Simulation summary

## OsAl (Pm-3m, #221), Os vacancy defect (VOs)
RPBE results
remark: the same calculation in r2SCAN missed its lab check on diffusion in compounds; uses lower magnetic states in which it wasn't relaxed
migration energy barrier: 2.72 eV
diffusion activation energy Q, E_f + E_m, stoichiometric composition at 300 °C: 4.06 eV

## Ru(PhEt)(chd) adsorbed on Ru(0001), PhEt: ethylbenzene, chd: 1,3-cyclohexadiene
rev-vdW-DF2 results
minimum bond length from adsorbed-species carbon to surface ruthenium: 2.20 Å
length of the longest C-C bond within the adsorbed species: 1.54 Å
longest Ru-C bond length in the adsorbate: 2.33 Å